Simulation summary

| compound | space group | functional | result |
|---|---|---|---|
| Li2NbVTe4 | P-6m2 | DFT-r2SCAN | elastic stiffness c33 79.04 GPa; elastic stiffness c44 32.23 GPa; νH 0.228; longitudinal wave velocity of the polycrystalline aggregate 3.990 km s⁻¹; aggregate shear-wave velocity VS 2.368 km s⁻¹; θD^el 277.0 K |
| zirconium ditelluride (ZrTe2) | P63mc, hexagonal | rev-vdW-DF2 | elastic stiffness c33 39.34 GPa; elastic stiffness c44 9.62 GPa; νH 0.249 |
| ZrNiZnSi2 | I-4m2, tetragonal | DFT-PBEsol | elastic stiffness c33 257.2 GPa; elastic stiffness c44 74.64 GPa; νH 0.299; longitudinal wave velocity of the polycrystalline aggregate 6.329 km s⁻¹; aggregate shear-wave velocity VS 3.391 km s⁻¹; θD^el 466.4 K |
| Be2CuInTe4 | I-42m, tetragonal | DFT-HSE06 | elastic stiffness c33 89.32 GPa; elastic stiffness c44 37.57 GPa; νH 0.274; longitudinal wave velocity of the polycrystalline aggregate 4.102 km s⁻¹; aggregate shear-wave velocity VS 2.287 km s⁻¹; θD^el 255.0 K |